First-principles data

1. a-SiO2 with a surface OH coverage of 4.1 per nm², reaction O-H* + Hf(OtBu)4 → O-Hf(OtBu)3* + tBuOH (Hf(OtBu)4 = tetrakis(tert-butoxo)hafnium) at a full inhibitor layer of trimethoxy(propyl)silane (bound by Si(nPr)(OMe)3 + H* → SiC5H13O2* + CH4O; 2.8 per nm²), less one molecule per cell,, 1.45 nm² supercell: r2SCAN+rVV10 (remark: one patch of a glass that a learned potential made; the slab has a lower form) reacting H-O distance at the transition state (shortest of 4) 1.09 Å, reacting H-O distance at the transition state (longest of 4) 1.36 Å, reacting Hf-O distance at the transition state (shorter of two) 2.15 Å, reacting Hf-O distance at the transition state (longer of two) 2.73 Å
2. amorphous Si3N4 film surface with NH2 and NH site densities of 4.3 and 4.3 nm⁻², respectively, reaction N-H* + Hf(MeCp)2Me(OMe) → N-Hf(MeCp)2Me* + MeOH (Hf(MeCp)2Me(OMe) = methoxo(methyl)bis(methylcyclopentadienyl)hafnium) at a full inhibitor layer of acetylacetone (enol) (bound by Hacac + NH2* → C5H7O2* + NH3; 3.4 per nm²), less one molecule per cell,, 1.16 nm² supercell: r2SCAN+rVV10 (remark: a spectator ligand has slipped on or left its metal; one patch of a glass that a learned potential made; the slab has a lower form) reacting H-O distance at the transition state 0.97 Å, reacting Hf-N distance at the transition state 2.32 Å, reacting N-H distance at the transition state 2.21 Å, reacting Hf-O distance at the transition state 2.27 Å